Calculated properties

Calculations on adsorbed CF2 on the hydroxylated (001) surface of monoclinic HfO2, with 7.6 bridging OH groups per nm² (non-dissociative adsorption, θ = 0.95 nm⁻²) with r²SCAN+rVV10 (remark: at best metastable, as a reacted form is lower in r2SCAN+rVV10) yield a shortest adsorbate–surface C–Hf distance of 2.25 Å, a shortest adsorbate–surface C–O distance of 1.40 Å, a shortest H-bond distance r(H···F), surface O-H donor of 1.66 Å and a largest adsorption-induced change in C-F bond length of 0.094 Å.

With rev-vdW-DF2, we obtain for CH2 adsorbed on HfN(100) exposing both Hf and N atoms (remark: the program warned about an electronic state) a shortest C-Hf distance (adsorbate C, surface Hf) of 2.30 Å and a r(C–H) within the adsorbate of 1.11 Å.

With rev-vdW-DF2, we obtain for adsorbed CH3CH2CH2CH3 on the silicon-terminated (210) surface of HfSi (indexed with b < c < a) a shortest C-Hf distance (adsorbate C, surface Hf) of 2.85 Å, a shortest H-Hf distance (adsorbate H, surface Hf) of 2.34 Å and a C–C bond length in the adsorbate of 1.53 Å.